Formula	Symmetry	Case	Theory	Remark	Result
pseudomorphic vanadium on rhodium (111)	-	2 ML coverage	r²SCAN+rVV10	the slab's magnetism may be an artefact	electronic work function (EWF) 4.56 eV; shortest adlayer–Rh(substrate) interatomic distance, first adlayer 2.56 Å; Bader partial charge per atom in the first layer 0.52 e; absolute value of the Hirshfeld-projected spin moment per atom, top layer 1.07 μB; E<sub>d</sub> − E<sub>F</sub> of the surface layer 0.64 eV
CuAl<sub>2</sub>	I4/mcm	free-standing 1.35 nm diameter [100] nanowire, 60-atom Al<sub>40</sub>Cu<sub>20</sub> repeat unit	RPBE on rescaled r²SCAN geometries	this method missed its lab check on elements' work functions; partly reconstructed from the ideal cut	workfunction ϕ 4.23 eV
Al	Fm-3m	free-standing 0.69 nm thick (111) film, thickness: 3 atomic layers, adsorbate: N (ordered, top side only), coverage: 7.3 atoms/nm²	PBEsol on rescaled r²SCAN geometries	this method missed its lab check on elements' work functions	electron work function W, mean of the top and bottom sides 4.39 eV
atomic N adlayer on Si-terminated hexagonal MoSi<sub>2</sub>(10-11)	-	in-plane cell area 1.07 nm²	rev-vdW-DF2	the surface itself rearranges; lies above a mixture of thinner and denser layers in rev-vdW-DF2	φ (coverage 5.6 nm⁻²) 4.83 eV; Δq<sub>Bader</sub> per adsorbate (mean, negative for electron gain) at 5.6 nm⁻² -2.07 e; φ (coverage 7.5 nm⁻²) 4.88 eV; Δq<sub>Bader</sub> per adsorbate (mean, negative for electron gain) at 7.5 nm⁻² -2.07 e; φ (coverage 9.4 nm⁻²) 5.12 eV; Δq<sub>Bader</sub> per adsorbate (mean, negative for electron gain) at 9.4 nm⁻² -2.13 e
Cl-covered Cu(111) at a coverage of 18.2 Cl atoms/nm², starting from the clean surface	-	surface area of 0.66 nm² per cell	r²SCAN+rVV10	a rebuilt layer, which a real surface needn't reach; r2SCAN+rVV10's magnetism here may be an artefact; this method missed its lab check on level shifts	electronic work function 5.94 eV; Φ(modified) − Φ(unmodified) 1.00 eV
epitaxial Ru film lattice-matched in plane to the bare TiC(100) substrate	-	1 ML film	r²SCAN+rVV10	-	electronic work function (EWF) 3.73 eV; shortest adlayer–C(substrate) interatomic distance, first adlayer 1.87 Å; Bader partial charge per atom in the first layer -0.19 e; absolute value of the Hirshfeld-projected spin moment per atom, top layer 0.00 μB; E<sub>d</sub> − E<sub>F</sub> of the surface layer -0.99 eV
epitaxial Co film lattice-matched in plane to the bare TiN(100) substrate	-	3 ML coverage	r²SCAN+rVV10	-	electronic work function (EWF) 4.24 eV; shortest adlayer–N(substrate) interatomic distance, first adlayer 1.91 Å; Bader partial charge per atom in the first layer -0.06 e; absolute value of the Hirshfeld-projected spin moment per atom, top layer 2.06 μB; E<sub>d</sub> − E<sub>F</sub> of the surface layer -1.69 eV
Rh	Fm-3m	free-standing 0.38 nm thick (100) film, 2 atomic layers	RPBE on rescaled r²SCAN geometries	this method missed its lab check on elements' work functions	workfunction ϕ 4.90 eV